Simulation summary

| Compound | Symmetry | System | Theory | Remark | Result | measured |
|---|---|---|---|---|---|---|
| Ag1 F6 U1 | P42/mcm, no. 132 | - | r²SCAN | - | net magnetic moment μ 0.00 μ_B/atom | - |
| Be2 N3 Nb1 | P-3m1, no. 164 | - | r²SCAN | - | formation energy per atom -0.97 eV per atom | - |
| Co1 Fe1 Mo1 O6 | P-421m, no. 113 | - | r2SCAN+rVV10 | - | volume per atom 9.9 Å³ per atom | - |
| Mn1 N1 Sr1 | P42/mmc, no. 131 | - | r²SCAN | - | theoretical density 4.66 g/cm3; cohesive energy per atom 3.94 eV per atom; electronic DOS g(E_F) 0.119 per eV per atom | - |
| Ba1 Ce2 O6 Th1 | P-3m1, no. 164 | - | r2SCAN+U | the magnetic order is undecided | highest magnetic moment on any atom 0.91 μB; saturation magnetisation μ_0M_s 0.14 T; energy of the lowest non-ferromagnetic order relative to the ferromagnetic state 0.0 meV per magnetic atom | - |
| Ba3 K2 S3 Se3 | Pmm2, no. 25 | - | r2SCAN+rVV10 | - | formation energy per atom -1.71 eV per atom | - |
| Al1 Li1 Pd1 Zr1 | F-43m, no. 216 | - | r2SCAN+rVV10 | - | theoretical density 6.08 g/cm3; energy relative to competing phases -62 meV atom⁻¹; cohesive energy per atom 4.61 eV per atom | - |
| Be2 Cr1 | P63/mmc, no. 194 | - | Slack's formula on PBE's elastic constants | - | lattice thermal conductivity estimated with the Slack equation at 300 K 129 W m⁻¹ K⁻¹ | - |
| CaPtIn2 | Cmcm | - | r²SCAN | - | bulk modulus B 75 GPa | - |
| Ca1 Ge1 H1 Ni1 | P4/nmm, no. 129 | - | PBE | - | calculated VBM–CBM gap 0.00 eV | - |
| Ca1 Dy1 O6 V2 | P1, no. 1 | - | r2SCAN+U | 4f moments left out | highest magnetic moment on any atom 1.40 μB; saturation magnetisation μ_0M_s 0.32 T; energy of the lowest non-ferromagnetic order relative to the ferromagnetic state 3 meV per magnetic atom | - |
| ordered Hf0.5Zr0.5I3 | Pmm2, no. 25 | - | r2SCAN+rVV10 | - | volume per atom 37.9 Å³ per atom | - |
| Pu1 Si2 Te2 Zr2 | I4/mmm, no. 139 | - | PBE | - | volume per atom 21.9 Å³ per atom | - |
| Tl3InS4 | P-3m1 | - | HSE06 | - | calculated smallest direct gap 1.39 eV | - |
| Li2Mn2O5 | C2/m | - | r2SCAN+U | the magnetic order is undecided | highest magnetic moment on any atom 2.60 μB; saturation magnetisation μ_0M_s 0.83 T; energy of the lowest non-ferromagnetic order relative to the ferromagnetic state 0.0 meV per magnetic atom | - |
| kieserite-type ZnSeO4·H2O | - | - | r2SCAN+rVV10 | - | formation energy per atom -1.10 eV per atom | formation enthalpy = -983.07 kJ/mol for ZnSeO4(H2O) (298.15 K, solution calorimetry) |
| Cl2 Mg1 S2 Ti1 | P-3m1, no. 164 | - | HSEsol | - | calculated VBM–CBM gap 1.01 eV | - |
| TaV2 | P63/mmc | - | r²SCAN | - | theoretical density 10.50 g/cm3; cohesive energy per atom 5.90 eV per atom; electronic DOS g(E_F) 0.75 per eV per atom | - |
| Li1 O4 Rh1 Ti1 | Imma, no. 74 | start: r²SCAN | G0W0@r2SCAN | - | minimum direct gap from r²SCAN-based G₀W₀ 2.56 eV; E_g,dir − E_g (G0W0 on r2SCAN) 0.00 eV | - |
| Ho5 In3 | I4/mcm, no. 140 | - | r²SCAN | - | theoretical density 8.57 g/cm3; energy relative to competing phases 29 meV atom⁻¹; electronic DOS g(E_F) 0.58 per eV per atom | - |
| Al1 Ta1 Zn1 | Cmcm, no. 63 | - | r²SCAN | - | volume per atom 14.9 Å³ per atom | - |
| Cu1 Ga1 Hg1 I6 | C2, no. 5 | - | r2SCAN+rVV10 | - | volume per atom 41.6 Å³ per atom | - |
| Cl6 Tl1 V1 W1 | P3m1, no. 156 | - | r2SCAN+U | - | net magnetic moment μ 0.00 μ_B/atom | - |
| Cu2 S5 | P21, no. 4 | - | r2SCAN+rVV10 | - | net magnetic moment μ 0.00 μ_B/atom | - |
| ordered AgTe0.5S1.5 | Cmc21, no. 36 | - | r2SCAN+rVV10 | - | formation energy per atom -0.07 eV per atom | - |
| DyPd2Sb | Fm-3m | - | PBE | - | theoretical density 10.43 g/cm3; electronic DOS g(E_F) 0.32 per eV per atom | - |
| wurtzite MnSe | - | - | r²SCAN | - | theoretical density 4.44 g/cm3; energy relative to competing phases -201 meV atom⁻¹; cohesive energy per atom 3.82 eV per atom | MnSe (Fm-3m): cohesive energy = 680 kJ/mol (heats of formation); MnSe (cubic, Fm-3m): density = 5.45 g/cm³ (298 K) |
| KNbI6 | R-3 | - | r2SCAN+rVV10 | - | theoretical density 4.44 g/cm3; energy relative to competing phases 53 meV atom⁻¹; cohesive energy per atom 2.79 eV per atom | - |
| O5 V2 | C2/m, no. 12 | non-spin-polarized | r2SCAN+rVV10 | - | theoretical density 3.28 g/cm3; cohesive energy per atom 5.91 eV per atom | O5 V2 (orthorhombic, Pmmn): cohesive energy = 3802 kJ/mol (atomization energy at 0 K); O5 V2 (rhombic, Pmmn): density = 3.357 g/cm³ (291 K) |
| O4 Sc1 Sr2 | I4/mmm, no. 139 | - | r²SCAN | - | volume per atom 15.0 Å³ per atom | - |
| Nb4 O8 Zr1 | P63/mmc, no. 194 | - | r²SCAN | - | formation energy per atom -2.81 eV per atom | - |
| Na3CO2I3 | R-3c | - | PBE | - | net magnetic moment μ 0.00 μ_B/atom | - |